DFT results

compound & space group & method & theoretical smallest valence-to-conduction band separation at the same k-point [eV] \\
\hline
TlScS$_2$ & #166 & DFT-HSE06 & 2.56 \\